First-principles data

Crystal, Space group, System, Method, Formation energy in the +1 charge state with the Fermi level at the valence band maximum [eV]
AgAuO2, #14, "silver self-interstitial (Ag_{i}), equilibrated with the crystal's decomposition phases", r2SCAN with HSE06 band edges, -0.03